DFT results

A Zn atom (bonded to 4 O; 3.02 Å from the defect) at an O vacancy (charge 0; the missing O was bonded to 1 In and 3 Zn; nearest metals Zn at 1.6 Å, In at 1.6 Å, Zn at 2.3 Å, Zn at 3.0 Å and Zn at 3.1 Å) in InGaZnO$_4$ in a low-density amorphous state at 4.75 g/cm³ was studied in HSE06 on r²SCAN geometries (remark: such values missed their lab check; a learned potential made the glass; includes a lasting rearrangement of the glass), where its quadrupole coupling C_Q of ⁶⁷Zn equals -28.3 MHz.